First-principles data

compound & space group & system & theory & remark & result \\
\hline
amorphous indium zinc oxide with an atomic In:Zn ratio of 1:3 & - & In atom (bonded to 6 O at 2.15 to 2.22 Å), defect-free, quenched sample 1 & LAK on r²SCAN geometries & such values missed their lab check, which had only other elements; a learned potential made the glass & ¹¹⁵In quadrupolar coupling constant C_Q 77 MHz \\
O adatom defect in free-standing monolayer WTe$_2$ (2H phase) & - & - & dielectric-dependent range-separated hybrid r²SCAN & - & favored charge state with the Fermi energy at the gap centre 0.00 e; largest stable q (signed) 0.00 e; stable charge state, min. -1 e \\
Si$_{40}$C$_{44}$H$_{60}$ model of a-SiC:H at 42 at% H & - & reaction Si-Si + H2 → Si-H + H-Si of one molecule with one Si-Si bond, at one 2.28 Å bond picked as typical, with the attacked Si bonded to 2 C and 2 Si, and the leaving Si to 3 C and 1 Si at angles of 103°, 112° and 117° to the bond, in the product & r²SCAN+rVV10 & the glass is a bond-switching model & distance of the leaving Si from the Si under attack 3.22 Å; Si(attacked)–H(attacking, from the molecule) distance 1.49 Å; distance between the attacking H of the molecule and the transferred H 3.41 Å; distance between the leaving Si and the transferred H 1.47 Å \\
Pt(111)/amorphous ZrO$_2$/Pt(111) stack & - & Zr atom (bonded to 6 O at 1.99 to 2.43 Å and 1 Pt at 3.26 Å; 2.9 Å into the amorphous ZrO2 from the electrode's outer plane) in a stack & r²SCAN ΔSCF & atoms' shifts narrowly missed their lab check; one small model of the interface; the oxide's binding energies are probably too high & Zr 3d binding energy relative to gas-phase ZrF$_4$ (solid referenced to the Fermi level, gas to the vacuum level) -10.13 eV \\
Al$_3$Sc & #221 & rhenium-on-scandium substitution (Re$_\text{Sc}$) & DFT (r2SCAN) & - & relaxation volume in a 216-site supercell -12.1 Å³; nearest defect atom–Al distance 2.82 Å; QTAIM charge of the Re defect atom -3.41 e \\
amorphous In-Ga-Zn oxide (In:Ga:Zn = 5:1:6) & - & O atom (bonded to 1 In, 1 Ga and 1 Zn at 1.81 to 2.08 Å), defect-free, quenched sample 4 & LAK on r²SCAN geometries & such values missed their lab check; a learned potential made the glass & oxygen-17 quadrupolar coupling C_Q 4.91 MHz \\
wurtzite GaN & P63mc & N on Ga's site, charge +1, spin 1/2, about C3v symmetry, nucleus: N with 1 N at 1.45 Å and 3 Ga at 2.04 to 2.14 Å, 1.45 Å from the atom with the most spin, mean of 3 alike & hybrid DFT (HSE06) & - & isotropic ¹⁴N hfcc 1.77 MHz; dipolar hyperfine coupling T of ¹⁴N (A∥ = A$_{iso}$ + 2T) 3.29 MHz; ¹⁴N quadrupole coupling constant e²qQ/h 5.40 MHz; asymmetry parameter η 0.26; site spin magnetisation (Voronoi-cell integration) 0.048 electrons; PAW-sphere s spin population of the atom 0.001 electrons \\
reaction Co(CH2CHCH2)(CO)3(g) + Si2H6(g) → CoSi2(s) + CH3CHCH2(g) + 3 CO(g) + 5/2 H2(g) & - & - & r²SCAN+rVV10//rev-vdW-DF2 & this method missed its lab check, putting depositions too far uphill & reaction energy (electronic) 0.21 eV; thermodynamic driving force as ΔG of reaction at 200 °C, each gas at 1 bar -2.67 eV; thermodynamic driving force as ΔG of reaction at 300 °C, each gas at 1 bar -3.23 eV; thermodynamic driving force as ΔG of reaction at 400 °C, each gas at 1 bar -3.78 eV \\
Mo (110), bare & - & reaction Mo(NMe2)4 → Mo(NMe2)3* + NMe2* (Mo(NMe2)4 = tetrakis(dimethylamido)molybdenum) at a full inhibitor layer of aniline (bound by aniline → C6H6N* + ½ H2; 2.6 per nm²), less one molecule per cell,, 1.54 nm² cell & optB88-vdW//r²SCAN+rVV10 & not checked against measurements & E(adsorbed products) − E(separated reactants) -0.58 eV \\
baddeleyite-type HfO$_2$ & - & sodium-on-hafnium substitution (Na$_\text{Hf}$), net spin 1 μB at charge 0 and 0 μB at charge -1, in a metastable form at charge 0 & DFT (r2SCAN) & such barriers missed their lab check, and real ones can be far lower & classical barrier to electron trapping by the defect in charge state 0, from configuration-coordinate curves 2.02 eV \\
polar orthorhombic (Pca21) ZrO2 with La on 12.5% of the cation sites and compensating vacancies on 3.12% of the O sites & - & stress-free, one quasi-random Zr28La4O62 cell & DFT (r2SCAN) & the polar phase is strongly distorted & direction-averaged clamped-strain static permittivity 30.6; static dielectric constant for E ∥ a (long axis), clamped cell 24.3; static dielectric constant along b at fixed strain 32.0; ε$_{33}$^S (static, polar axis c) 35.6 \\
Ru & P63/mmc & - & PBEsol + non-self-consistent spin-orbit coupling on rescaled r²SCAN geometries & not checked against measurements & area-normalized bulk ballistic conductance G$_{bal}$/A along [1$\bar{1}$00] at room temperature 1.41 ×10¹⁵ S/m² \\
gaseous AlMe(dmae)⁺ & - & singlet, cation of: (2-dimethylaminoethoxo)(methyl)aluminium & ωB97X-D3(BJ) & - & Hirshfeld atomic charge of Al 0.73 e; total Hirshfeld charge of the methyl group -0.05 e; Hirshfeld charge on the 2-dimethylaminoethoxo ligand 0.32 e \\
amorphous Si3N4 with 4.3 NH2 and 4.3 NH per nm² & - & reaction [C11H19O2]* + RuO4 → [C11H19O2]O2RuO2* at a full inhibitor layer of 2,2,6,6-tetramethyl-3,5-heptanedione (enol) (bound by Hthd + NH2* → C11H19O2* + NH3; 1.7 per nm²), 1.16 nm² cell, gas at 10 Pa & transition-state theory on rev-vdW-DF2//r²SCAN+rVV10 & not checked against measurements; its edge-sharing tetrahedra may be unusually reactive; its electronic state is in doubt; one patch of a glass that a learned potential made; the product can fall back, so it assumes a further step that takes 1 s; the slab has a lower form; with estimated vibrations & base-10 logarithm of the per-site net rate in s⁻¹ at 150 °C, assuming no competing reactions -9.5; base-10 logarithm of the per-site net rate in s⁻¹ at 250 °C, assuming no competing reactions -10.2; base-10 logarithm of the per-site net rate in s⁻¹ at 350 °C, assuming no competing reactions -10.7 \\
the reaction RuCl(CO)3* → Ru(CO)3* + Cl* on Ru/Si-terminated CsCl-type RuSi(110) & - & - & RPBE//rev-vdW-DF2 & this method puts whole depositions too far uphill & reaction energy E$_{rxn}$, non-interacting separate adsorbates -0.03 eV \\
MoCl5 adsorbed on Si-terminated Mo5Si3(110) & - & - & r²SCAN+rVV10//rev-vdW-DF2 & the same calculation in rev-vdW-DF2 missed its lab check & ΔE$_{ads}$ (negative for stable adsorption) -4.12 eV; formation energy, ΔE$_{form}$, using solid Mo, HCl gas and H$_2$ gas as references -4.90 eV \\